Computed values

Formula, System, Method, Remark, Result
amorphous Si3N4 with surface densities of 4.3 NH2 and 4.3 NH per nm², "reaction C2H7ClNSi* + H* → C2H8ClNSi at a full inhibitor layer of dichlorodimethylsilane (bound by SiMe2Cl2 + H* → SiC2H6Cl* + HCl; 2.6 per nm²), 1.16 nm² supercell", rev-vdW-DF2//r2SCAN+rVV10, r2SCAN+rVV10 missed its lab check on layers' densities and losses; its edge-sharing tetrahedra may be unusually reactive; one patch of a glass that a learned potential made; the products lie above the transition state; the slab has a lower form, reaction barrier 2.25 eV
adsorbate-free GaN(10-10) with one Al incorporated in the top layer at the closest like site not bonded to the reaction center, "reaction NH3(g) → NH2* + H* (dissociative adsorption; NH2 goes to the Ga atom and H to the N atom) at two bonded surface atoms (bare Ga and bare N), 1.32 nm² surface cell", r2SCAN+rVV10, this method missed its lab check on barriers; a higher saddle may lie on the way; the adsorbed state is at another site, Ea from the adsorbed state 1.22 eV
"amorphous Al2O3 with 7.2 OH per nm², carrying the product of O-H* + WCl5 → O-WCl4* + HCl", "reaction WCl4* + H2 → WHCl3* + HCl, 1.11 nm² cell", ωB97M-V//r2SCAN+rVV10, not checked against measurements; one patch of a glass that a learned potential made; the precursor's own reaction is doubtful; the slab has a lower form, "activation barrier relative to the adsorbed state 1.23 eV; TS energy relative to separated reactants 1.15 eV; adsorbed-product state energy with respect to the isolated reactants 0.37 eV; reaction energy to the fully separated products, referenced to the separated reactants 0.80 eV; byproduct desorption energy, E_des 0.43 eV"
H-terminated Si(110) (one H per top-layer Si atom), "reaction SnCl4 → SnCl3* + Cl* (opening one of the surface's Si-Si bonds), 1.25 nm² supercell", r2SCAN+rVV10, this method missed its lab check on barriers; a lower path may exist, activation barrier relative to the adsorbed state 2.20 eV; TS energy relative to separated reactants 1.85 eV